When TiWMoHfO$_{8}$ [Pmmm] ((100) plane strained biaxially by +1%) is calculated with GGA-PBE, the DOS spin polarization near E$_{F}$ is 31.78 %, the max. atomic spin moment m$_{s}$ is 1.339 Bohr magnetons, the E(ε) − E(0) is 2.417 meV atom⁻¹ and the mean biaxial stress (tension positive) is 3.317 GPa. We ran WC on Ta3Nb3Ga2 [Pmm2] and found that its electronic density of states near the Fermi level (within about 0.2 eV) is 1.333 states/eV per atom.